Simulation summary

[RPBE ΔSCF on r2SCAN+rVV10 geometries] clean (111) surface of platinum, surface Pt atom (bonded to 9 Pt, and to O of the adsorbate; 0.1 Å above the adsorbate-free surface's top heavy atom; one of 3 alike) beside intact adsorbed RuO4, at a coverage of 0.94/nm² (remark: its lab check passed, but had no case like this): Pt 4f7/2 BE (vs. E_F, one-point calibration to experiment) = 71.31 eV, ΔE_B(Pt 4f7/2) relative to the substrate line = 0.25 eV